Computed values

Within r²SCAN, intermetallic Pd$_{2}$PtSn in P4/mmm, No. 123 is found to have a density of 13.58 g/cm³, a mean nearest-neighbour distance of 2.823 Å, a mean Pt–neighbor distance (12 nearest neighbors) of 2.834 Å and a mean Pd–neighbor distance (12 nearest neighbors) of 2.834 Å.

Within r²SCAN, intermetallic Ta$_{4}$Mo$_{3}$ in P6/mmm, No. 191 is found to have a density of 13.77 g/cm³, a mean nearest-neighbour distance of 2.690 Å, a cell parameter a of 5.139 Å, a c of 5.334 Å and a mean Mo–neighbor distance (4 nearest neighbors) of 2.570 Å.

yttrium sulfofluoride in P6$_{3}$mc, No. 186 was studied in r²SCAN, where its density equals 4.020 g/cm³, its mean nearest-neighbour distance equals 2.475 Å, its cell parameter a equals 3.958 Å, its c equals 8.522 Å and its average distance from the S site to its 10 nearest neighbors equals 2.972 Å. Measurements on YSF (hexagonal β, P63/mmc) find a density of 3.93 g/cm³ (293 K, directly measured, not X-ray, direct density measurement).

Within r²SCAN, Ti4GaSn in C2/m is found to have a density of 6.114 g/cm³, a mean nearest-neighbour distance of 2.794 Å, a cell parameter a of 9.831 Å, a cell parameter along the b axis of 3.122 Å, a c of 7.226 Å and an angle between the a and c axes of the conventional cell of 111.5 degrees.

Within r²SCAN, the gallium aluminum nitride Ga$_{6}$AlN$_{7}$ in I-4m2, No. 119 is found to have a density of 5.737 g/cm³, a mean nearest-neighbour distance of 1.935 Å, a cell parameter a of 3.169 Å, a c of 31.33 Å and an average distance from the N site to its 4 nearest neighbors of 1.940 Å.

CdAt$_{2}$ in I-42d, No. 122 was studied in r²SCAN, where its density equals 6.344 g/cm³, its mean nearest-neighbour distance equals 2.907 Å, its cell parameter a equals 6.648 Å, its c equals 12.61 Å and its mean Cd–neighbor distance (4 nearest neighbors) equals 2.907 Å.

GaAl$_{2}$B$_{2}$N$_{5}$ in R3m, No. 160 was studied in r²SCAN, where its density equals 4.061 g/cm³, its mean nearest-neighbour distance equals 1.699 Å, its cell parameter a equals 2.921 Å, its c equals 35.75 Å and its average distance from the N site to its first coordination shell equals 1.779 Å.

Within r²SCAN, cubic zirconium(III) nitride (biaxial ε$_{∥}$ = +1.6%, (110) plane) is found to have a density of 7.101 g/cm³, a mean nearest-neighbour distance of 2.298 Å, a shortest N nearest-neighbour distance of 2.298 Å, a maximum distance from N to its first-shell neighbors of 2.330 Å and a perpendicular strain ε$_{⊥}$ along the (110) normal of -1.152 %. As measured, unstrained ZrN (cubic, Fm-3m) has a density of 7.09 g/cm³ (298 K).

Within r²SCAN, the lutetium tungsten sulfide Lu$_{6}$WS$_{12}$ in R-3, No. 148 is found to have a density of 6.374 g/cm³, a mean nearest-neighbour distance of 2.515 Å, a cell parameter a of 11.55 Å, a c of 10.95 Å and an average distance from the W site to its 6 nearest neighbors of 2.392 Å.

Within r²SCAN, the lithium strontium tin telluride Li$_{2}$SrSnTe$_{4}$ in I-42m, No. 121 is found to have a density of 4.683 g/cm³, a mean nearest-neighbour distance of 2.865 Å, a cell parameter a of 7.666 Å, a c of 8.817 Å and a mean Te–neighbor distance (3 nearest neighbors) of 2.797 Å.

Within r²SCAN, the molybdenum vanadium carbide MoVC in P2$_{1}$/m, No. 11 is found to have a density of 7.546 g/cm³, a mean nearest-neighbour distance of 2.047 Å, a cell parameter a of 4.562 Å, a cell parameter along the b axis of 2.974 Å, a c of 5.156 Å and an angle between the a and c axes of the conventional cell of 90.29 degrees.

Ga6P3As2Sb in P-4m2 was studied in r²SCAN, where its density equals 4.842 g/cm³, its mean nearest-neighbour distance equals 2.417 Å, its cell parameter a equals 3.984 Å, its c equals 16.91 Å and its average distance from the Ga site to its 4 nearest neighbors equals 2.442 Å.

Within r²SCAN, WRu2VC4 in Pmm2 is found to have a density of 10.39 g/cm³, a mean nearest-neighbour distance of 2.118 Å, a cell parameter a of 2.826 Å, a cell parameter along the b axis of 5.492 Å, a c of 4.992 Å and an average distance from the Ru site to its 6 nearest neighbors of 2.170 Å.

Within r²SCAN, ordered AlSnSe$_{0.5}$S$_{1.5}$ in Fmm2, No. 42 is found to have a density of 3.959 g/cm³, a mean nearest-neighbour distance of 2.455 Å, a cell parameter a of 6.123 Å, a cell parameter along the b axis of 11.68 Å, a c of 10.95 Å and a mean S–neighbor distance (2 nearest neighbors) of 2.276 Å.

Within r²SCAN, the cadmium gallium tin arsenide CdGa$_{2}$SnAs$_{4}$ in I-42m, No. 121 is found to have a density of 5.468 g/cm³, a mean nearest-neighbour distance of 2.516 Å, a cell parameter a of 5.877 Å, a c of 11.78 Å and a mean Ga–neighbor distance (4 nearest neighbors) of 2.484 Å.

ordered Mg$_{0.75}$Zn$_{0.25}$S in R-3m, No. 166 was studied in r²SCAN, where its density equals 3.204 g/cm³, its mean nearest-neighbour distance equals 2.577 Å, its cell parameter a equals 3.657 Å, its c equals 35.78 Å and its average distance from the S site to its 6 nearest neighbors equals 2.585 Å.